DFT results

[Stillinger-Weber (force field)] Hg₈SeTe₇ in Fmm2, #42: shear modulus (Hill average) = 14.84 GPa, Young's modulus (Hill average) = 39.95 GPa, Poisson's ratio (Hill average) = 0.346, longitudinal speed of sound in a polycrystal = 2.789 km/s, transverse speed of sound in a polycrystal = 1.352 km/s, elastic Debye temperature = 141.1 K
[PBEsol] KB₂SbO₆ in R3̄, #148: lowest optical phonon at the zone centre (negative if imaginary) = 116.4 cm⁻¹, mean electronic relative permittivity = 2.953, long-wavelength refractive index (mean over directions) = 1.718, birefringence (extraordinary less ordinary index) = -0.226
[LDA] CrAsSe₄ in C2/m, #12, up-up-down spin configuration: largest spin moment on one atom = 2.098 μB, energy relative to the parallel start = 86.98 meV per Cr atom
[PBEsol] Al6AsN5 in Cm: volume = 12 Å³/atom
[optB88-vdW] Cu3IrIn8 in Pm-3m (remark: doubtful): density of states within about 0.4 eV of the Fermi level = 0.391 states/eV per atom
[r2SCAN] IrPTe in P21/c: lattice constant a = 6.305 Å, lattice constant b = 6.064 Å, lattice constant c = 6.249 Å, density = 10.05 g/cm³, mean distance to the nearest neighbour = 2.428 Å, β of the conventional cell = 103.9 °
[LDA] C7H7IN2Se in P-1, at 2 GPa: calculated band gap = 2.5 eV
[r²SCAN-L] Ti-Co-Al compound Ti₂Co₄Al₃ in P3̄m1, #164: density of states within about 0.2 eV of the Fermi level = 0.457 states/eV per atom, spin polarisation near the Fermi level = 27.02 %, largest spin moment on one atom = 1.026 μB
[optB88-vdW] chromium boride CrB₂ in R3̄m, #166: density of states within about 0.2 eV of the Fermi level = 0.417 states/eV per atom
[r2SCAN] Sc3P2Bi in P63/mmc: volume = 21 Å³/atom
[HSE06] CsRbNaYCl₆ in F4̄3m, #216, under biaxial strain of -0.8% in the (001) plane: calculated band gap = 6.5 eV
[PBEsol] beta-SrGeP₂O₈, under biaxial strain of +2.4% in the (001) plane: onset of strong absorption (10 per μm) = 5.085 eV, reflectance at 589 nm = 8.068 %, refractive index at 589 nm = 1.794, extinction coefficient at 589 nm = 0.000, refractive index at 193 nm = 1.840, extinction coefficient at 193 nm = 0.279
[SevenNet-0+D3(BJ) (machine-learned potential)] Ba₅Bi₂OSe in P4/mmm, #123, fixed Ba₅Bi₂OTe cell: shear modulus (Hill average) = 13.29 GPa, Young's modulus (Hill average) = 34.51 GPa, elastic constant C11 = 50.21 GPa, elastic constant C12 = 20.99 GPa, elastic constant C13 = 17.86 GPa, elastic constant C33 = 43.45 GPa
[LDA] calcium titanium tin oxide Ca₂Ti₂SnO₈ in C2/m, #12, -1.5% [001] uniaxial strain (remark: doubtful): hole mass (harmonic mean over directions) = 2.839 m_e
[PBEsol] Ru-Ni compound Ru₄Ni₃ in I4/mmm, #139: calculated band gap = 0.0 eV
[HSE06] InAl5P3Sb3 in P3m1: calculated smallest direct gap = 0.292 eV
[r²SCAN+D3(BJ)] HgVS2 in Pmc21, no spin: density of states within about 0.4 eV of the Fermi level = 0.584 states/eV per atom
[LDA] Co4Ta2Si3Ge in Amm2, on the lattice of Co4V2Si3Ge: calculated band gap = 0.0 eV
[LDA] Mg-Sc-Pt-Ga compound MgScPt₂Ga₂ in P3̄m1, #164: calculated band gap = 0.0 eV
[GFN1-xTB (tight binding)] Al₅P₂As₃ in I4̄m2, #119: shear modulus (Hill average) = 31.56 GPa, Young's modulus (Hill average) = 82.12 GPa, elastic constant C11 = 118.7 GPa, elastic constant C12 = 32.08 GPa, elastic constant C13 = 55.33 GPa, elastic constant C33 = 96.10 GPa
[r²SCAN+D3(BJ)] NbMo3Se6Te2 in Cm: formation energy = -0.7 eV/atom
[PBEsol] yttrium scandium gallium nitride YSc₂GaN₄ in P1, #1, Cm atomic arrangement with 46% mixed pairs (remark: doubtful: it relaxed to a cell whose proportions differ from the given one's by over 8%): energy relative to the Cm order with 54% unlike pairs = 20.97 meV/atom
[PET-MAD-S 1.6 (machine-learned potential)] Pd-Ag compound Pd₄Ag₅ in C2/m, #12, under biaxial strain of +1.5% in the (001) plane: energy relative to the unstrained cell = 3.087 meV/atom, mean in-plane stress, positive in tension = 1.898 GPa
[HSE06] Cs₂HfBr₅I in I4mm, #107 (remark: doubtful): mean electron effective mass = 1.50 m_e
[GW (G₀W₀@r²SCAN)] PbPtO3 in Cmcm, on the lattice of BaPtO3: calculated smallest direct gap = 1.369 eV
[HSE06] TbTe in Fm-3m, +2% biaxial strain in the (110) plane, other dimensions held: largest spin moment on one atom = 5.992 μB
[r2SCAN] TlSbF8 in Amm2: volume = 14 Å³/atom
[MACE-MPA-0 (machine-learned potential)] Mn₂Fe₂Ge₂N in C2/m, #12: shear modulus (Hill average) = 50.69 GPa, Young's modulus (Hill average) = 129.2 GPa, Poisson's ratio (Hill average) = 0.275, longitudinal speed of sound in a polycrystal = 4.561 km/s, transverse speed of sound in a polycrystal = 2.541 km/s, elastic Debye temperature = 373.1 K
[LDA] Nb-Mn-Co-Pt compound NbMnCoPt in Pmmm, #47: elastic Debye temperature = 478.9 K
[SevenNet-l3i5+D3(BJ) (machine-learned potential)] HfTiZrS₃Se₃ in R3, #146: volume = 22 Å³/atom
[r2SCAN] tungsten chromium platinum carbide WCr₂PtC in P4/mmm, #123: volume = 13 Å³/atom
[PBEsol] calcium ruthenium lead oxide CaRuPb₂O₆ in R3̄, #148: density of states within about 0.2 eV of the Fermi level = 0.377 states/eV per atom, spin polarisation near the Fermi level = 23.15 %, largest spin moment on one atom = 0.833 μB